{"compound": "clean tungsten (110) surface", "system": "reaction Hf(NEtMe)4 → Hf(NEtMe)3* + NEtMe* (Hf(NEtMe)4 = tetrakis(ethylmethylamido)hafnium) at a full inhibitor layer of aniline (bound by aniline → C6H6N* + ½ H2; 2.7 per nm²), 1.48 nm² cell", "method": "r²SCAN+rVV10", "remark": "not checked against measurements; from a constrained structure, not a true saddle; the inhibitors move aside, over an unknown barrier", "ΔE‡ relative to the separated reactants [eV]": 2.61, "activation energy E_a referenced to the adsorbed state [eV]": 3.65, "shift of the transition-state energy by the inhibitor, inhibited less uninhibited surface, each at its best site [eV]": 5.88}
{"compound": "clean ruthenium (0001) surface", "system": "reaction Ru(tmm)(CO)3 → Ru(tmm)(CO)2* + CO* (Ru(tmm)(CO)3 = tricarbonyl(trimethylenemethane)ruthenium) at a full inhibitor layer of 1,2-ethanedithiol (bound by ethanedithiol → C2H5S2* + ½ H2; 3.2 per nm²), less one molecule per cell,, 1.57 nm² cell", "method": "rev-vdW-DF2//r²SCAN+rVV10", "remark": "not checked against measurements; an unconfirmed saddle; other bonds change too", "ΔE‡ relative to the separated reactants [eV]": -1.25, "activation energy E_a referenced to the adsorbed state [eV]": 1.28, "shift of the transition-state energy by the inhibitor, inhibited less uninhibited surface, each at its best site [eV]": 2.09}
{"compound": "clean (100) surface of TiN", "system": "reaction GaCl3 → GaCl2* + Cl* at a full inhibitor layer of butanethiol (bound by BuSH → C4H9S* + ½ H2; 5.6 per nm²), 1.78 nm² cell", "method": "rev-vdW-DF2//r²SCAN+rVV10", "remark": "not checked against measurements; from a constrained structure, not a true saddle; the inhibitors move aside, over an unknown barrier; the reference layer relaxed to a lower form; the top may be a constrained point on the way into the layer", "ΔE‡ relative to the separated reactants [eV]": 1.19, "shift of the transition-state energy by the inhibitor, inhibited less uninhibited surface, each at its best site [eV]": 3.99}
{"compound": "amorphous HfO₂ surface with an OH density of 6.7 nm⁻²", "system": "reaction O-H* + HfCp(OMe)3 → O-Hf(OMe)3* + CpH (HfCp(OMe)3 = (cyclopentadienyl)trimethoxohafnium) at a full inhibitor layer of aniline (bound by aniline + OH* → C6H6N* + H2O; 4.2 per nm²), 1.19 nm² cell", "method": "HSE06-D3(BJ)//r²SCAN+rVV10", "remark": "not checked against measurements; from a constrained structure, not a true saddle; one patch of a glass that a learned potential made", "ΔE‡ relative to the separated reactants [eV]": 3.15, "activation energy E_a referenced to the adsorbed state [eV]": 3.88, "shift of the transition-state energy by the inhibitor, inhibited less uninhibited surface, each at its best site [eV]": 4.75}
{"compound": "clean copper (111) surface", "system": "reaction [C3H7O]* + Hf(NMe2)4 → NMe2* + [C3H7O]Hf(NMe2)3 (Hf(NMe2)4 = tetrakis(dimethylamido)hafnium) at a full inhibitor layer of isopropanol (bound by iPrOH → C3H7O* + ½ H2; 3.4 per nm²), 1.48 nm² cell", "method": "r²SCAN+rVV10", "remark": "not checked against measurements; from a constrained structure, not a true saddle", "ΔE‡ relative to the separated reactants [eV]": 0.14, "activation energy E_a referenced to the adsorbed state [eV]": 0.79}